Computed values

Hg2MgS2Se (space group P3m1, trigonal), (11-20) surface plane, 8.4 Å slab by PBEsol => ⟨d_NN⟩ 2.473 Å, slab thickness between the outermost nuclei 7.166 Å, smallest interatomic separation 2.395 Å
Zn2PI (space group R3m, rhombohedral), (11-20) surface plane, 4.0 Å slab by PBEsol => ⟨d_NN⟩ 2.341 Å, slab thickness between the outermost nuclei 2.752 Å, smallest interatomic separation 2.244 Å